{"formula": "Fe ad-cluster of 5 atoms on Ir(111)", "case": "lowest in energy among the heaped or upright isomers", "xc": "r²SCAN+rVV10", "shortest Fe-Fe distance in the cluster [Å]": 2.40, "shortest interatomic distance to Ir in the surface [Å]": 2.43, "net Bader charge of the cluster [e]": 1.91, "net Hirshfeld spin moment of the cluster [Bohr magnetons]": 16.4, "E_adh (vs. isolated cluster at its as-adsorbed geometry, positive if bound) [eV]": 12.85}